Calculations on Lu3Ir2Ge3 [Cmcm, #63] with DFT-r2SCAN yield a net moment of 0.0 μB/atom.
With r2SCAN+rVV10, we obtain for SbF3 [Ama2, #40] a net moment of 0.0 μB/atom.
Calculations on RbTl3IBr3 [Pm-3m] with r2SCAN+rVV10 yield a net moment of 0.0 μB/atom.
Calculations on ZrV2H6 [I4/mmm] with DFT-r2SCAN yield a net moment of 0.0 μB/atom.
With DFT-r2SCAN, we obtain for HfSb [Cmcm, #63] a net moment of 0.0 μB/atom.
Calculations on Th2Pd2S [I4/mmm, #139] with r2SCAN+rVV10 yield a net moment of 0.0 μB/atom.
With DFT-HSE06, we obtain for PON [P212121] a net moment of 0.0 μB/atom.
Calculations on PbTe [R-3m, #166] with DFT-r2SCAN yield a net moment of 0.0 μB/atom.
Calculations on NaIn2Sn [P4/mmm, #123] with DFT-PBE yield a net moment of 0.0 μB/atom.
With PBE+D3, we obtain for YSbI6 [P312] a net moment of 0.0 μB/atom.
Calculations on NaLi(N3)2 [P3m1, #156] with DFT-r2SCAN yield a net moment of 0.0 μB/atom.
Calculations on NaF [Cmcm, #63] with r2SCAN+rVV10 yield a net moment of 0.0 μB/atom.
With r2SCAN+D4, we obtain for Hg2AsI [Pmma] a net moment of 0.0 μB/atom.
With DFT-r2SCAN, we obtain for CaMgCu2As2 [P-3m1, #164] a net moment of 0.0 μB/atom.
With r2SCAN+rVV10, we obtain for BeCO3 [Cc, #9] a net moment of 0.0 μB/atom.
Calculations on β-BaP2O6 with DFT-r2SCAN yield a net moment of 0.0 μB/atom.
Calculations on SnCO3 [R3m, #160] with DFT-r2SCAN yield a net moment of 0.0 μB/atom.
Calculations on LiNi2FeO4 [I4/mmm, #139] with r2SCANh yield a net moment of 0.0 μB/atom.
Calculations on AcSnO2Br [I4mm, #107] with DFT-r2SCAN yield a net moment of 0.0 μB/atom.
With r2SCAN+rVV10, we obtain for In2ZrOF4 [Pnma] a net moment of 0.0 μB/atom.
Calculations on BaCaPCl [R3m, #160] with r2SCAN+rVV10 yield a net moment of 0.0 μB/atom.
With r2SCAN+rVV10, we obtain for CaMg2Bi2 [P-3m1, #164] a net moment of 0.0 μB/atom.
With DFT-r2SCAN, we obtain for BaSr3 [Fm-3m, #225] a net moment of 0.0 μB/atom.
Calculations on TbBiNb2O8 [C2, #5] with DFT-r2SCAN (remark: 4f moments left out) yield a net moment of 0.0 μB/atom.